First-principles data

InAgSeTe (R3m), (11-20) slab, 4.4 Å film; r²SCAN; mean distance to the closest neighbouring atom: 2.632 Å; separation of the film's two opposite outermost atomic planes: 3.428 Å; separation of the closest pair of atoms: 2.567 Å
Te2O3F2 (P-1), 2D sheet, 2 layers; HSE06+D3; mean distance to the closest neighbouring atom: 1.897 Å; separation of the outermost nuclei along the surface normal: 12.48 Å; mean interlayer spacing ⟨d⟩: 6.540 Å
Rh4CrTi5 (P4/mmm), (110) slab, 8.4 Å film; r²SCAN (remark: doubtful); mean distance to the closest neighbouring atom: 2.583 Å; separation of the film's two opposite outermost atomic planes: 6.829 Å; separation of the closest pair of atoms: 2.468 Å
RuTi3 (Cmcm), (010) slab, 4.4 Å film; r²SCAN; mean distance to the closest neighbouring atom: 2.522 Å; separation of the film's two opposite outermost atomic planes: 2.088 Å; separation of the closest pair of atoms: 2.489 Å
Al2Ga3N2P3 (Cm), (010) slab, 3.6 Å film; HSE; mean distance to the closest neighbouring atom: 1.961 Å; separation of the film's two opposite outermost atomic planes: 2.970 Å; separation of the closest pair of atoms: 1.777 Å
SnP2O6F2 (P-3), 2D sheet, 1 layer; HSE06+D3; mean distance to the closest neighbouring atom: 1.560 Å; separation of the outermost nuclei along the surface normal: 6.256 Å; a-axis length: 5.047 Å
Li3Ba2TaN4 (C2/c), (001) surface, 9.6 Å film; HSE; mean distance to the closest neighbouring atom: 2.088 Å; separation of the film's two opposite outermost atomic planes: 8.664 Å; separation of the closest pair of atoms: 1.937 Å
TiZrGeSi3 (C2), (100) slab, 6.5 Å film; r²SCAN; mean distance to the closest neighbouring atom: 2.534 Å; separation of the film's two opposite outermost atomic planes: 4.748 Å; separation of the closest pair of atoms: 2.417 Å
Ni2As (Fm-3m), (111) surface, 12.5 Å film; r²SCAN; mean distance to the closest neighbouring atom: 2.288 Å; separation of the film's two opposite outermost atomic planes: 9.894 Å; separation of the closest pair of atoms: 2.234 Å
Pt2Ru5 (Immm), (010) slab, 7.6 Å film; r²SCAN; mean distance to the closest neighbouring atom: 2.584 Å; separation of the film's two opposite outermost atomic planes: 5.721 Å; separation of the closest pair of atoms: 2.523 Å
Ag2TeS3 (Cc), (010) slab, 17.0 Å film; HSE; mean distance to the closest neighbouring atom: 2.420 Å; separation of the film's two opposite outermost atomic planes: 16.58 Å; separation of the closest pair of atoms: 2.333 Å
In3RhCa3Ge2, thin film exposing the (10-10) face, about 13 Å thick (on the ordered crystal's own axes), with Ba for the outermost Ca; GGA-PBEsol; mean distance to the closest neighbouring atom: 2.866 Å; separation of the outermost nuclei along the surface normal: 12.26 Å; distance from a substituted site to the nearest host atom in the film: 3.190 Å
Sc6TeO12 (R-3), (11-20) surface, 9.2 Å film; HSE; mean distance to the closest neighbouring atom: 1.958 Å; separation of the film's two opposite outermost atomic planes: 8.318 Å; separation of the closest pair of atoms: 1.870 Å
SnAgNi2, thin film exposing the (100) face, about 9 Å thick ({0001} on the underlying hexagonal axes), with Ge for the outermost Sn; GGA-PBEsol; mean distance to the closest neighbouring atom: 2.493 Å; separation of the outermost nuclei along the surface normal: 7.095 Å; distance from a substituted site to the nearest host atom in the film: 2.380 Å
NbAsO5 (P4/n), (100) slab, 6.6 Å film; HSE; mean distance to the closest neighbouring atom: 1.701 Å; separation of the film's two opposite outermost atomic planes: 6.635 Å; separation of the closest pair of atoms: 1.596 Å
HfLi2Na2O4 (C2/m), (001) slab, 18.4 Å film; r²SCAN; mean distance to the closest neighbouring atom: 2.033 Å; separation of the film's two opposite outermost atomic planes: 16.78 Å; separation of the closest pair of atoms: 1.856 Å
TaTiC (P3m1), (11-20) slab, 6.1 Å film; r²SCAN; mean distance to the closest neighbouring atom: 2.071 Å; separation of the film's two opposite outermost atomic planes: 4.522 Å; separation of the closest pair of atoms: 2.021 Å
Bi2S2Te (R-3m), 2D sheet, 2 layers; HSE06+D3; mean distance to the closest neighbouring atom: 2.830 Å; separation of the outermost nuclei along the surface normal: 16.86 Å; mean interlayer spacing ⟨d⟩: 9.873 Å
Ta2BP (P63/mmc), (11-20) slab, 5.0 Å film; r²SCAN; mean distance to the closest neighbouring atom: 2.264 Å; separation of the film's two opposite outermost atomic planes: 3.639 Å; separation of the closest pair of atoms: 2.147 Å
RuTa, thin film exposing the (010) face, about 10 Å thick, with Cu for the outermost Ru; GGA-PBEsol; mean distance to the closest neighbouring atom: 2.669 Å; separation of the outermost nuclei along the surface normal: 9.833 Å; distance from a substituted site to the nearest host atom in the film: 2.677 Å
In2CuAsTe2 (I-4m2), (100) slab, 8.7 Å film; r²SCAN; mean distance to the closest neighbouring atom: 2.600 Å; separation of the film's two opposite outermost atomic planes: 7.387 Å; separation of the closest pair of atoms: 2.526 Å
AgBa4Ge (C2/c), (001) slab, 6.2 Å film; r²SCAN; mean distance to the closest neighbouring atom: 3.240 Å; separation of the film's two opposite outermost atomic planes: 3.581 Å; separation of the closest pair of atoms: 3.037 Å
NiIrBaAs2 (I-4m2), (100) slab, 6.0 Å film; r²SCAN; mean distance to the closest neighbouring atom: 2.540 Å; separation of the film's two opposite outermost atomic planes: 4.580 Å; separation of the closest pair of atoms: 2.291 Å
AgCu3 (P4/mmm), (110) surface, 9.5 Å film; r²SCAN; mean distance to the closest neighbouring atom: 2.503 Å; separation of the film's two opposite outermost atomic planes: 8.128 Å; separation of the closest pair of atoms: 2.398 Å